Calculated properties

DFT (PBEsol) gives monoclinic Sc3Ni4Zn2 (C2/m) (on the lattice of Sc3Pd4Zn2) a density of states N(E) averaged over approximately EF ± 0.2 eV of 0.653 states/eV per atom, an isotropic shear modulus μ (Hill approximation) of 22.36 GPa, a Hill-averaged Young's modulus of 58.38 GPa, a VRH Poisson's ratio of 0.306, a longitudinal sound velocity vl (polycrystalline) of 3.768 km s⁻¹ and an aggregate shear-wave velocity VS of 1.994 km s⁻¹.